First-principles data

When MgZnIn4O8 (F-43m) is calculated with DFT-PBEsol, the bulk modulus B is 147 GPa.